Simulation summary

La2CoIr5Rh4 (space group Immm) by PBEsol (remark: doubtful: the cell and its end members may not have kept one structure) => formation energy referenced to the P6/mmm phases of LaIr3Rh2 and LaCo3Rh2 -7.534 meV per atom